Computed values

compound  space group  case  functional  remark  result
Au2CsF3  Immm  lattice parameters set to CsAg2F3 values  r2SCAN+SOC  -  average DOS within approximately ±0.2 eV of the Fermi level 0.327 states/eV per atom
Co2SrO3  Cmmm  -  WC  -  average DOS within approximately ±0.2 eV of the Fermi level 0.942 states/eV per atom; spin polarization around the Fermi energy -73.07 %
NiIr2  Immm  -  LDA  -  average DOS within approximately ±0.2 eV of the Fermi level 1.077 states/eV per atom; mean Fermi velocity ⟨vF⟩ 3.822 10⁵ m/s
MnTeF  P3m1  lattice parameters set to MnSeF values  r²SCAN  -  average DOS within approximately ±0.2 eV of the Fermi level 0.278 states/eV per atom; mean Fermi velocity ⟨vF⟩ 6.763 10⁵ m/s; spin polarization around the Fermi energy 39.18 %; largest local spin magnetic moment μ_spin 4.201 Bohr magnetons
CuIr2Ag  P4/mmm  lattice parameters set to RuIr2Cu values  PBEsol+SOC  -  average DOS within approximately ±0.2 eV of the Fermi level 1.472 states/eV per atom; mean Fermi velocity ⟨vF⟩ 2.835 10⁵ m/s
AgLa2Mg  Fm-3m  -  AM05  -  average DOS within approximately ±0.2 eV of the Fermi level 1.262 states/eV per atom; mean Fermi velocity ⟨vF⟩ 3.032 10⁵ m/s
InCo2Mn  Fm-3m  -  HSE  -  average DOS within approximately ±0.2 eV of the Fermi level 0.240 states/eV per atom; spin polarization around the Fermi energy 0.14 %; largest local spin magnetic moment μ_spin 4.176 Bohr magnetons
NiZr3O  Cmcm  +2% (001) biaxial strain, out-of-plane dimension fixed  vdW-DF2  -  average DOS within approximately ±0.2 eV of the Fermi level 0.830 states/eV per atom; total energy per atom referenced to zero strain 13.03 meV per atom; mean in-plane stress (negative in compression) 5.863 GPa
Sn2CGe  P63mc  -3.6% biaxial strain in the (10-10) plane, other dimensions held  LDA+SOC  -  average DOS within approximately ±0.2 eV of the Fermi level 0.178 states/eV per atom
Y2ZnNi3  R-3m  -  GGA-PBEsol  -  average DOS within approximately ±0.2 eV of the Fermi level 0.696 states/eV per atom
SnInPdMg  P3m1  -  r2SCAN+SOC  -  average DOS within approximately ±0.2 eV of the Fermi level 0.339 states/eV per atom; mean Fermi velocity ⟨vF⟩ 8.523 10⁵ m/s
TaNbAsP  Imm2  -  GGA-PBEsol  -  average DOS within approximately ±0.2 eV of the Fermi level 0.146 states/eV per atom; VRH shear modulus G 111.4 GPa; modulus of elasticity (Hill average) 281.3 GPa; orientationally averaged ρλ figure of merit 96.42 10⁻¹⁶ Ω m²; Poisson's ratio (Hill) 0.263; longitudinal acoustic velocity (polycrystalline average) 5.975 km/s
AlMgSr  P4/nmm  -  LDA  -  average DOS within approximately ±0.2 eV of the Fermi level 0.685 states/eV per atom
In4TaHf  P4/mmm  (001) plane strained biaxially by +1%  rev-vdW-DF2  -  average DOS within approximately ±0.2 eV of the Fermi level 0.500 states/eV per atom; total energy per atom referenced to zero strain 2.356 meV per atom; mean in-plane stress (negative in compression) 1.591 GPa
Zn2La3Si  Cmmm  lattice parameters set to La3Zn2Ga values  r²SCAN  -  average DOS within approximately ±0.2 eV of the Fermi level 0.763 states/eV per atom; ħω_p (directional average) 2.575 eV; orientationally averaged ρλ figure of merit 24.73 10⁻¹⁶ Ω m²
Ba2PdAuP2  P-6m2  -  rev-vdW-DF2  doubtful: the average over energy may be far from the value at the Fermi level itself, and can even change the other way  average DOS within approximately ±0.2 eV of the Fermi level 0.220 states/eV per atom
TiF3  Pm-3m  -  r2SCAN+SOC  -  average DOS within approximately ±0.2 eV of the Fermi level 0.566 states/eV per atom; largest local spin magnetic moment μ_spin 0.928 Bohr magnetons; magnitude of the largest atomic orbital magnetic moment 0.026 Bohr magnetons
SnNi3  Pm-3m  lattice parameters set to Ni3Ga values  r²SCAN  -  average DOS within approximately ±0.2 eV of the Fermi level 0.558 states/eV per atom; mean Fermi velocity ⟨vF⟩ 1.781 10⁵ m/s; largest local spin magnetic moment μ_spin 0.000 Bohr magnetons
Ni2Nb  Immm  (001) plane strained biaxially by +1.2%  LDA+SOC  -  average DOS within approximately ±0.2 eV of the Fermi level 0.738 states/eV per atom; mean Fermi velocity ⟨vF⟩ 3.550 10⁵ m/s
IrVO4  Cmmm  lattice parameters set to RuIrO4 values  AM05  -  average DOS within approximately ±0.2 eV of the Fermi level 0.635 states/eV per atom; spin polarization around the Fermi energy 49.85 %; largest local spin magnetic moment μ_spin 0.816 Bohr magnetons
Al2GaAs3  Immm  -  LDA  -  average DOS within approximately ±0.2 eV of the Fermi level 0.472 states/eV per atom
InBa5  P4/mmm  (100) plane strained biaxially by +2.4%  r2SCAN+SOC  -  average DOS within approximately ±0.2 eV of the Fermi level 1.431 states/eV per atom; total energy per atom referenced to zero strain 4.859 meV per atom; mean in-plane stress (negative in compression) 0.574 GPa
Ag5Rb  P6/mmm  -  LDA  doubtful  average DOS within approximately ±0.2 eV of the Fermi level 0.244 states/eV per atom
Al2ZnNiSr  I4mm  -  PBEsol+SOC  -  average DOS within approximately ±0.2 eV of the Fermi level 0.615 states/eV per atom